Q: What does HSE06@PBE give for trigonal GaAlAsSb (P3m1)?
A: The calculated band gap Eg is 0.9 eV.

Task: estimate the HSE06@PBE result for monoclinic hafnium platinum sulfide HfPtS4 (P2/m) (under biaxial strain of +2.4% in the (100) plane).
Answer: calculated band gap Eg 1.1 eV

Q: What does PBE0 give for monoclinic lead cadmium chloride PbCdCl4 (P2/m)?
A: The calculated band gap Eg is 5.0 eV.

Q: What does PBE+D3(BJ) give for trigonal W4S7Se (P3m1) (uniaxial strain ∥ [1-100]: +2.4%, transverse dimensions constant)?
A: The calculated band gap Eg is 0.7 eV.